compound & space group & system & theory & remark & surface energy γ [J/m²] \\
\hline
Cd15Be8RuO24 & P1 & (010) surface & r²SCAN & may be polar & 0.88 \\
Ga3Co6Fe(010) surface & P2_1/m, #11 & - & r²SCAN & - & 1.92 \\
ZnGeTeO6(0001) surface & P321, #150 & - & r²SCAN & - & 0.88 \\
Ga2ZrLi(111) surface & P4/mmm, #123 & - & r²SCAN & - & 1.51 \\
Cd2MgTe3(010) surface & Cc, #9 & - & r²SCAN & - & 0.30 \\
Nb3As(221) surface & Pm-3n, #223 & - & r²SCAN & - & 2.03 \\
Al2Na7Sb5(100) surface & P2_1/m, #11 & - & r²SCAN+rVV10 & - & 0.44 \\
TaZrSi(210) surface & Pnma, #62 & - & r²SCAN & - & 2.29 \\
Y3LaS6(10-1) surface & P2_1/m, #11 & - & r²SCAN & - & 0.78 \\
MgNi2Sb & P63/mmc & (20-23) surface, no spin & r²SCAN & - & 1.30 \\
Zr3InN2(10-11) surface & P6_3/mmc, #194 & - & r²SCAN & - & 1.66 \\
GaCu2Te3(010) surface & Imm2, #44 & - & r²SCAN & - & 0.38 \\